Simulation summary

MgSiSe₃ (C2/m, no. 12) was studied in r2SCAN+rVV10, where its volume per atom equals 24.8 Å³ per atom.